Simulation summary

crystal, space group, case, method, remark, isotropic part of the ¹¹⁵In hyperfine interaction [MHz], ¹¹⁵In anisotropic HF coupling A_aniso (A∥ = A_iso + 2A_aniso) [MHz]
indium phosphide (InP), -, "indium antisite on the phosphorus site, charge -1, spin 1/2, about Cs symmetry, nucleus: In with 3 P at 2.54 to 2.56 Å and 1 In at 2.79 Å, 2.79 Å from the atom with the most spin", HSE06, the isotropic part lacks core polarization, 997, 110
bixbyite In2O3, Ia-3, "defect pair of nitrogen replacing oxygen and titanium replacing indium, charge +3, spin 1/2, on the In site with 6 O at a mean 2.19 Å, about C1 symmetry, nucleus: In with 5 O at 2.11 to 2.18 Å, 2.63 Å from the atom with the most spin", DD-PBE0 on HSE06 geometries, the isotropic part lacks core polarization, -39.0, 7.00
indium gallium zinc oxide (InGaZnO4), P2/m, "defect pair of magnesium replacing zinc and tungsten replacing indium, Ga and Zn ordered in rows, charge +1, spin 1, on the In site with 6 O at a mean 2.19 Å, about C1 symmetry, nucleus: In with 6 O at 2.14 to 2.24 Å, 3.34 Å from the atom with the most spin, mean of 2 alike", PBEsol on HSE06 geometries, sensitive to the k-mesh; the isotropic part lacks core polarization, 391, 2.97